Computed values

LaCoAl4Ge2 in R-3m / DFT (PBEsol) / frequency of the lowest Γ-point optical mode (negative values denote imaginary frequencies) 87.76 cm⁻¹
In4AlN2P3 in R3m / r2SCAN meta-GGA / frequency of the lowest Γ-point optical mode (negative values denote imaginary frequencies) 38.88 cm⁻¹
Na3VO4 in I-42m / r2SCAN meta-GGA / frequency of the lowest Γ-point optical mode (negative values denote imaginary frequencies) 136.4 cm⁻¹ / average high-frequency dielectric constant 2.564 / long-wavelength index of refraction (isotropic average) 1.601 / birefringence Δn (n_e − n_o) -0.001
SbAsBi6 in R3m / r2SCAN meta-GGA / frequency of the lowest Γ-point optical mode (negative values denote imaginary frequencies) 30.42 cm⁻¹
HgZn4S2Se3 in R3m / HISS / frequency of the lowest Γ-point optical mode (negative values denote imaginary frequencies) 29.32 cm⁻¹
InAl4Sb5 in I-4m2 / DFT (PBEsol) / frequency of the lowest Γ-point optical mode (negative values denote imaginary frequencies) 39.04 cm⁻¹
corundum V2O3, (11-20) biaxial strain, ε = -1% / r2SCAN meta-GGA (remark: doubtful) / frequency of the lowest Γ-point optical mode (negative values denote imaginary frequencies) 108.6 cm⁻¹
Ga2Te5 in I4/m, (001) biaxial strain, ε = +2.4% / DFT (PBEsol) / frequency of the lowest Γ-point optical mode (negative values denote imaginary frequencies) 60.12 cm⁻¹ / direction-averaged lattice contribution to the thermal conductivity at 300 K 2.232 W/(m K) / κ_L (⊥ c, 300 K) 1.878 W/(m K) / κ_L along the c axis at 300 K 2.942 W/(m K) / direction-averaged lattice contribution to the thermal conductivity at 300 K with every element isotopically pure 2.271 W/(m K)
Hf2S4Br3Cl in P1 / rVV10 / frequency of the lowest Γ-point optical mode (negative values denote imaginary frequencies) 69.67 cm⁻¹
TaTi2SiC4 in P3m1, under uniaxial strain of -2.4% in the [0001] direction / MACE-MPA-0 (machine-learned potential) / frequency of the lowest Γ-point optical mode (negative values denote imaginary frequencies) 75.94 cm⁻¹
In7P3AsSb3 in R3m / PET-MAD-S 1.6+D3(BJ) (machine-learned potential) (remark: metallic, and in good metals electrons carry most of the heat; the lattice part leaves out scattering by electrons, so may be too high) / frequency of the lowest Γ-point optical mode (negative values denote imaginary frequencies) 22.93 cm⁻¹ / direction-averaged lattice contribution to the thermal conductivity at 300 K 8.642 W/(m K) / κ_L (⊥ c, 300 K) 9.529 W/(m K) / κ_L along the c axis at 300 K 6.867 W/(m K) / direction-averaged lattice contribution to the thermal conductivity at 300 K with every element isotopically pure 8.670 W/(m K)
SrMgAl4 in P6/mmm, -1% uniaxial strain along [11-20] / HISS / frequency of the lowest Γ-point optical mode (negative values denote imaginary frequencies) 93.38 cm⁻¹
L12 PtCu3 / HSE06 hybrid DFT / frequency of the lowest Γ-point optical mode (negative values denote imaginary frequencies) 138.8 cm⁻¹
Ti2TaMoNb2C6 in C2, (001) biaxial strain, ε = -0.5% / r2SCAN meta-GGA / frequency of the lowest Γ-point optical mode (negative values denote imaginary frequencies) 81.47 cm⁻¹
VBiO5 in C2/c, (001) biaxial strain, ε = +1.5% / DFT (PBEsol) / frequency of the lowest Γ-point optical mode (negative values denote imaginary frequencies) 35.32 cm⁻¹
Zn6S4SeTe in P3m1 / r2SCAN meta-GGA / frequency of the lowest Γ-point optical mode (negative values denote imaginary frequencies) 33.81 cm⁻¹ / direction-averaged lattice contribution to the thermal conductivity at 300 K 10.52 W/(m K) / κ_L (⊥ c, 300 K) 12.41 W/(m K) / direction-averaged lattice contribution to the thermal conductivity at 300 K with every element isotopically pure 10.95 W/(m K)